Zn2ScPN4 (I-4, no. 82), in the unit cell of Zn2GaPN4; HSE; calculated direct band gap: 4.423 eV